With HSE06 ΔSCF on r2SCAN+rVV10 geometries, we obtain for a surface Hf atom (bonded to 6 O, and to F of the adsorbate; 1.2 Å below the adsorbate-free surface's top heavy atom) beside reacted NF3 (split into N (on O) and 3 × F (on Hf)) on bare m-HfO2(001) surface (coverage 0.95 per nm²) (remark: its lab check passed, but had no case like this; the surface is metastable, as it has a lower form; its calibration, in a metal, may not carry over; other products may be lower; less sure for a transition metal in a compound) an E_B(Hf 4f7/2) (adsorbate-free surface E_vac = 0, calibrated to one experimental line) of 22.22 eV.
Calculations on an N atom (in C8H17FeN2; bonded to 2 C and Fe; accepting an H bond from O; one of 2 alike) of the adsorbed product of the step O-H* + Fe(iPr-amd)2 → O-Fe(iPr-amd)* + HiPr-amd (iPr-amd = N,N'-diisopropylacetamidinato) on OH-terminated α-cristobalite SiO2(101) bearing 4.9 single Si–OH groups per square nanometer (coverage 0.61 per nm²) with r2SCAN ΔSCF on r2SCAN+rVV10 geometries (remark: not checked against measurements; the product may have lower forms) yield an initial-state contribution to the N 1s core-level shift relative to N bonded to 3 H in gas-phase NH3 of 0.58 eV.